Computed values

In2ZrSe3 (space group P2_1/m, monoclinic); DFT-r2SCAN; calculated min. direct gap 0.43 eV
Ag2GaBS4 (space group I-4, tetragonal); DFT-HSE06; calculated min. direct gap 2.95 eV; bandgap calculated with spin–orbit coupling (SOC) 2.80 eV
tristrontium aluminate (space group I4/mmm, tetragonal); DFT-HSE06; calculated min. direct gap 3.86 eV; vs experiment: Sr3Al2O6 (Pa-3): band gap = 6.3 eV
GaGeO3 (space group P-31m, trigonal); DFT-r2SCAN; calculated min. direct gap 3.13 eV; bandgap calculated with spin–orbit coupling (SOC) 3.00 eV
Sr2PrSbO6 (space group P21/c); DFT-HSE06 (remark: 4f levels left out); calculated min. direct gap 5.72 eV; bandgap calculated with spin–orbit coupling (SOC) 5.52 eV
double perovskite Ca2ScSbO6; DFT-HSE06; calculated min. direct gap 5.98 eV; bandgap calculated with spin–orbit coupling (SOC) 5.79 eV
ordered Rb1.5Na0.5Te (space group Pmn2_1, orthorhombic); DFT-HSE06; calculated min. direct gap 2.50 eV; mass per unit volume 3.49 g/cm3; decomposition energy ΔE_d (compound minus competing phases) 51 meV per atom
Cu2AlBSe4 (space group I-4, tetragonal); DFT-HSE06; calculated min. direct gap 2.64 eV
LaAgTe2 (space group P3m1, trigonal); DFT-HSE06; calculated min. direct gap 2.39 eV
BaDyCuTe3 (space group Cmcm, orthorhombic); DFT-HSE06 (remark: 4f levels left out); calculated min. direct gap 1.44 eV
Ba2TeO5 (space group Pnma, orthorhombic); DFT-HSE06; calculated min. direct gap 3.74 eV
sodium indium tungstate (space group P2/c, monoclinic); DFT-HSE06; calculated min. direct gap 4.87 eV; bandgap calculated with spin–orbit coupling (SOC) 4.82 eV; mass per unit volume 7.06 g/cm3; decomposition energy ΔE_d (compound minus competing phases) -6 meV per atom; vs experiment: density = 7.13 g/cm³
CaCdSeS (space group P3m1, trigonal); DFT-HSE06; calculated min. direct gap 1.68 eV
Ba3Fe2Ge4O14 (space group C2); r²SCAN+U; calculated min. direct gap 2.71 eV; bandgap calculated with spin–orbit coupling (SOC) 2.68 eV
arsenopyrite-type rhodium diphosphide; DFT-HSE06; calculated min. direct gap 1.18 eV; mass per unit volume 6.17 g/cm3; decomposition energy ΔE_d (compound minus competing phases) -33 meV per atom; vs experiment: density = 6.119 g/cm³ (x-ray)
10H-SiC (space group P3m1); DFT-HSE06; calculated min. direct gap 4.12 eV; mass per unit volume 3.24 g/cm3; decomposition energy ΔE_d (compound minus competing phases) -276 meV per atom; vs experiment: SiC (3C, F-43m): smallest direct gap = 6.0 eV (298 K); SiC (phase not stated): density = 3200 kg/m³ (filament)
Ba3CeTe7 (space group Imm2); DFT-HSE06; calculated min. direct gap 0.85 eV
Gd3CuO6 (space group P-1, triclinic); r²SCANh; calculated min. direct gap 2.21 eV; bandgap calculated with spin–orbit coupling (SOC) 1.87 eV; mass per unit volume 7.88 g/cm3; decomposition energy ΔE_d (compound minus competing phases) 24 meV per atom
beta-lithium gallate; DFT-HSE06; calculated min. direct gap 5.09 eV; mass per unit volume 4.18 g/cm3; decomposition energy ΔE_d (compound minus competing phases) -100 meV per atom; vs experiment: band gap = 5.6 eV (orthorhombic), density = 4.17 g/cm³ (orthorhombic, single crystal)
SrGa4Se7 (space group Pc); DFT-HSE06; calculated min. direct gap 2.62 eV
Li2PtO2 (space group Immm, orthorhombic); DFT-HSE06; calculated min. direct gap 3.76 eV
Li5PSe4Cl2 (space group Cm, monoclinic); DFT-HSE06; calculated min. direct gap 3.07 eV
Zr3SnO8 (space group P2, monoclinic); DFT-HSE06; calculated min. direct gap 5.35 eV; bandgap calculated with spin–orbit coupling (SOC) 5.23 eV
Li2SrSnTe4 (space group I-42m, tetragonal); DFT-HSE06; calculated min. direct gap 1.19 eV; bandgap calculated with spin–orbit coupling (SOC) 1.18 eV; mass per unit volume 4.73 g/cm3; decomposition energy ΔE_d (compound minus competing phases) 11 meV per atom
AgHg2GaSe2S2 (space group Cm, monoclinic); HSEsol; calculated min. direct gap 0.55 eV; mass per unit volume 6.78 g/cm3; decomposition energy ΔE_d (compound minus competing phases) 92 meV per atom
LiNiNbO4 (space group P4_122, tetragonal); r²SCAN+U; calculated min. direct gap 3.58 eV
Ag2HgSnSe2S2 (space group C2, monoclinic); DFT-r2SCAN; calculated min. direct gap 0.25 eV
Sr2Fe3O3Se2 (space group Pbam, orthorhombic); DFT-HSE06; calculated min. direct gap 3.22 eV
PtVO3 (space group P-1, triclinic); r²SCAN+U; calculated min. direct gap 0.51 eV
gallium antimonide-I; DFT-HSE06; calculated min. direct gap 0.88 eV; vs experiment: band gap = 0.67 eV (298 K)
Ba5Sb2O2 (space group Cc, monoclinic); DFT-HSE06; calculated min. direct gap 1.67 eV
trigonal magnesium arsenide; r²SCANh; calculated min. direct gap 2.12 eV; bandgap calculated with spin–orbit coupling (SOC) 1.80 eV; mass per unit volume 3.50 g/cm3; decomposition energy ΔE_d (compound minus competing phases) 31 meV per atom; vs experiment: Mg3As2 (Mn2O3 type, Ia-3): density = 3.138 g/cm³ (X-ray); Mg3As2 (cubic, Ia-3): band gap = 2.6 eV